stepped Si(001)-2x1:Cl surface, SB steps, rebonded edge structure, reaction SiH2(g) + Cl* → SiH2Cl* (insertion in a surface bond) at a surface Si atom that is rebonded to a step, lateral cell area of 4.73 nm² by HSE06-D3(BJ)//r2SCAN+rVV10 with a ωB97M-V cluster correction (remark: not checked against measurements; a structure isn't fully relaxed) -> adsorption energy before reaction, E(adsorbed) − E(separated) -1.63 eV
alpha-cristobalite SiO2 (101) surface, single silanol coverage 4.9 /nm², reaction O-InMe2* + H2O → O-InMe(OH)* + CH4 (co-reactant's ligand exchange; following O-H* + InMe3 → O-InMe2* + CH4; the grafted In is bonded to one O and one OH of the surface), lateral cell area of 1.63 nm² by RPBE//r2SCAN+rVV10 (remark: not checked against measurements) -> adsorption energy before reaction, E(adsorbed) − E(separated) -0.39 eV, reaction energy after desorption of the gaseous product, relative to the separated reactants -0.98 eV, reaction energy from separated reactants to adsorbed products, before desorption -0.84 eV, energy of desorption of the gaseous product -0.13 eV
Cl-covered Si(001)-2×1, reaction Si2H6(g) + Cl* → SiH3* + SiH3Cl(g) (exchange with a surface group; the two bonds swap partners) at a surface Ge atom next to Si, 2.36 nm² cell by ωB97M-V//r2SCAN+rVV10 (remark: not checked against measurements) -> adsorption energy before reaction, E(adsorbed) − E(separated) -0.28 eV, reaction energy after desorption of the gaseous product, relative to the separated reactants -0.80 eV, reaction energy from separated reactants to adsorbed products, before desorption -0.84 eV